{"formula": "MoFe₂Ni₉", "sg": "P4/mmm, #123", "xc": "DFT (r2SCAN)", "V_zz(Mo) [×10²¹ V/m²]": 3.57, "quadrupole asymmetry parameter for molybdenum": 0.00, "magnitude of the Mo quadrupole coupling constant [MHz]": 1.90, "highest Mo NQR frequency [MHz]": 0.569, "V_zz(Fe) [×10²¹ V/m²]": -0.21, "quadrupole asymmetry parameter for iron": 0.00}
{"formula": "Cs₂ReI₄Br₂", "sg": "C2/m, #12", "xc": "r²SCAN+rVV10", "energy offset ΔE to the next same-spin valence band [eV]": 0.08}
{"formula": "Fe₇Zn", "sg": "I4/mmm, #139", "xc": "DFT (r2SCAN)", "wavelength at the reflectance minimum [nm]": 470, "reflectance R(λ_dip) [%]": 49}
{"formula": "Tl₃PaSn₂S₆", "sg": "C2/m, #12", "xc": "r²SCAN+rVV10", "computed direct band gap with SOC [eV]": 1.25}
{"formula": "NbV₂Se₆", "sg": "C2/m, #12", "xc": "r²SCAN+rVV10", "E_form [eV per atom]": -0.9}
{"formula": "CoWTeO6", "sg": "P21212", "xc": "r²SCAN+U+rVV10", "E_form [eV per atom]": -1.6}
{"formula": "La4CuGa12", "sg": "Im-3m", "xc": "DFT (r2SCAN)", "elastic stiffness C11 [GPa]": 114, "elastic stiffness C12 [GPa]": 49.8, "elastic stiffness C44 [GPa]": 53.2}
{"formula": "Cs₄CrS₄", "sg": "P4₂/nmc, #137", "xc": "r²SCAN+rVV10", "energy offset ΔE to the next same-spin valence band [eV]": 0.00}
{"formula": "Ba2EuNbO6", "sg": "Fm-3m", "xc": "r²SCAN shifted to the HSE06 gap", "E_onset (direct absorption, α = 10/μm) [eV]": 3.94, "direct absorption coefficient at 589 nm [per μm]": 0.00, "photovoltaic efficiency limit of a 0.5 μm film from direct optical transitions [%]": 0.1}
{"formula": "Rb₃AcNp₂O₉", "sg": "P3̄m1, #164", "xc": "DFT (r2SCAN)", "m_e* [m₀]": 6.60}
{"formula": "La₂TiIr₄Ga₃", "sg": "P4̄m2, #115", "xc": "DFT (r2SCAN)", "wavelength at the reflectance minimum [nm]": 620, "reflectance R(λ_dip) [%]": 48}
{"formula": "Cr₂Am(P₂O₇)₂", "sg": "P1̄, #2", "xc": "r²SCAN+U", "first-neighbor distance r(P–O) [Å]": 1.49, "first-neighbor distance r(Cr–O) [Å]": 1.95, "first-neighbor distance r(Am–O) [Å]": 2.67}
{"formula": "Ta₂NbMoB₄", "sg": "Amm2, #38", "xc": "DFT (r2SCAN)", "B_0 [GPa]": 299}
{"formula": "KLiZnH₄", "sg": "P6₃, #173", "xc": "DFT (r2SCAN)", "cell volume per atom [Å3/atom]": 14}
{"formula": "Sc₅Zr₅As₆", "sg": "Amm2, #38", "xc": "DFT (r2SCAN)", "mean atoms-in-molecules (AIM) basin volume for Sc [Å³]": 13.0, "mean atoms-in-molecules (AIM) basin volume for Zr [Å³]": 17.3, "mean atoms-in-molecules (AIM) basin volume for As [Å³]": 26.8}
{"formula": "Fe₂TeSe₃", "sg": "Pm, #6", "xc": "DFT (r2SCAN)", "log-log slope of magnetic moment versus volume": 0.52, "bulk modulus [GPa]": 54.9}